Crystal  System  Theory  Remark  ¹⁷O C_Q [MHz]  EFG asymmetry parameter η
amorphous InGaZnO_x (In/Ga/Zn molar ratio 5/1/3)  O atom (bonded to 1 In, 1 Ga and 2 Zn; 3.30 Å from the defect) at an O vacancy with one H 2.5 Å away (charge -1; as H on metal; the missing O was bonded to 2 In, 1 Ga and 1 Zn; the metals nearest to the vacant site are In at 1.8 Å, In at 1.9 Å, In at 2.7 Å, In at 3.3 Å and Ga at 3.6 Å)  r2SCAN  such values missed their lab check; a learned potential made the glass; it may ionize in a larger cell; metals trap two of the electrons, and in HSE06 such forms are almost never as stable as charge +1  2.36  0.61